First-principles data

formula, case, functional, remark, result
film of ZrIr2 on 4H-SiC (0001), -, r2SCAN, -, interface energy 1.23 J/m²
KTaO3/NaTaO3 heterostructure grown on SrTiO3(001), -, a dielectric-dependent hybrid+SOC, this method failed a lab check: barrier for electrons, electron barrier from the first layer into the second 0.478 eV
YH2 on Si(110), -, r2SCAN with HSE06 band edges, this method failed its lab check, electron barrier 0.44 eV; hole barrier 0.68 eV
Pm-3m ScAl3(110) on F-43m SiGe(110), -, r2SCAN+rVV10, -, shortest distance across 2.49 Å; interface dipole -1.60 eV
P-3m1 Sb2Te(0001) on Fm-3m Rb2PbCl6(111), -, r2SCAN+rVV10, -, shortest distance across 2.74 Å; interface dipole -1.82 eV
largely disordered Zr3Rh on amorphous Al2O3 with 7 O/nm² between them, -, r2SCAN, a learned potential made the glass, work function of the parted electrode 3.840 eV
LaTaO4 deposited on Si, -, r2SCAN, a learned potential made the glass; this method failed its lab check, insulator density 6.990 g/cm³; insulator's optical permittivity 4.053
I-42d ZnSnP2(110) on P-4m2 AlInP2(100) [zincblende (110)], -, HSE06, not checked against measurements, valence offset (film less substrate) 0.28 eV; conduction offset (film less substrate) -0.18 eV
TiW (110) [bcc (110)]/CuAlS2 (110) interface, -, r2SCAN+rVV10, this method failed a lab check: work of separation, work of separation 2.20 J/m²
Fm-3m PaAs(100) on R3m ZrCl2(0001), -, r2SCAN+rVV10, -, shortest distance across 3.32 Å; interface dipole -0.04 eV
film of W2B on CdTe (001), -, r2SCAN with HSE06 band edges, this method failed its lab check, electron barrier 0.25 eV; hole barrier 0.99 eV
Bi substituting for Ge or Si at the Si/Si0.75Ge0.25(001) interface, 1.66 x 10^14 cm^-2, r2SCAN, the alloy is an ordered stand-in, "energy relative to the main interface site (in place of Si, in the second atomic layer of Si) 0.01 eV; energy relative to the main interface site (in place of Si, in the interior of Si) 0.03 eV"